Simulation summary

## Ge/AlAs on a (110) AlAs substrate
HSE06 with spin–orbit coupling results
remark: this method failed a lab check: barrier for electrons
electron barrier from the first layer into the second: 0.048 eV
measured: the interface of Ge with AlAs: conduction band offset 0.55 eV (AlAs's edge is the higher, 300 K)

## HgCdS (Hg content 6.25%)/CdMgSe (Cd content 18.75%) on a (001) InP substrate
HSE06 with spin–orbit coupling results
electron barrier from the first layer into the second: 0.986 eV
hole barrier from the first layer into the second: 0.064 eV
theoretical first layer's gap: 1.961 eV
theoretical second layer's gap: 3.011 eV

## In0.125Ga0.875As0.5625P0.4375/InAlP (In content 93.75%) on a (001) GaAs substrate
HSE06 with spin–orbit coupling results
electron barrier from the first layer into the second: -0.175 eV
hole barrier from the first layer into the second: 0.192 eV
theoretical first layer's gap: 1.559 eV
theoretical second layer's gap: 1.576 eV

## InPSb (Sb content 87.5%)/InGaSb (In content 87.5%) on a (001) In0.875Ga0.125Sb substrate
HSE06 with spin–orbit coupling results
remark: a layer has next to no gap
electron barrier from the first layer into the second: 0.053 eV
hole barrier from the first layer into the second: -0.039 eV
theoretical first layer's gap: 0.038 eV
theoretical second layer's gap: 0.051 eV

## Si0.3125Ge0.59375Sn0.09375/SiGe (Ge content 9.375%) on a (001) Ge substrate
HSE06 with spin–orbit coupling results
electron barrier from the first layer into the second: -0.700 eV
hole barrier from the first layer into the second: 0.343 eV
theoretical first layer's gap: 0.838 eV
theoretical second layer's gap: 0.481 eV

## AlAsSb (Sb content 12.5%)/GaAsSb (Sb content 18.75%) on a (001) GaAs substrate
HSE06 with spin–orbit coupling results
electron barrier from the first layer into the second: -0.029 eV
hole barrier from the first layer into the second: -0.606 eV
theoretical first layer's gap: 1.624 eV
theoretical second layer's gap: 0.989 eV

## Hg0.3125Zn0.6875S0.1875Se0.8125/Hg0.0625Mg0.9375S0.5625Te0.4375 on InP(001)
HSE06 with spin–orbit coupling results
electron barrier from the first layer into the second: 1.297 eV
hole barrier from the first layer into the second: -0.021 eV
theoretical first layer's gap: 1.276 eV
theoretical second layer's gap: 2.552 eV

## Ge/SiGe (Ge content 25%) on a (110) Si0.75Ge0.25 substrate
HSE06 with spin–orbit coupling results
electron barrier from the first layer into the second: -0.204 eV
hole barrier from the first layer into the second: 0.807 eV
theoretical first layer's gap: 0.432 eV
theoretical second layer's gap: 1.035 eV